crystal  method  remark  activation barrier from the separately adsorbed reactants [eV]
the reaction MoO2(CH3)Br* + H* → MoO2Br* + CH4* on Mo(111)  rev-vdW-DF2  this method missed its lab check  0.89
the reaction CH3C(C)C(CH3)O* + O* → CH3C(C)C(CH2)O* + OH* on Ru(0001)  optB88-vdW//rev-vdW-DF2  the same calculation in rev-vdW-DF2 missed its lab check; the barrier may be too low, as DFT didn't follow the whole path  1.28